Calculated properties

[MACE-MPA-0 (machine-learned potential)] Mn4AsP3 in P-6m2 (remark: doubtful: it relaxed to a cell whose proportions differ from the given one's by over 8%; without LO-TO splitting): maximum zone-center phonon frequency (no LO-TO splitting) = 310 1/cm
[LDA] beta-brass (CuZn) in Pm-3m (remark: doubtful): average Fermi velocity = 13.05 10⁵ m/s